Q: What does GW (G₀W₀@r2SCAN) give for monoclinic In$_3$GaN$_4$ in Cm, #8?
A: The theoretical band gap is 0.9 eV.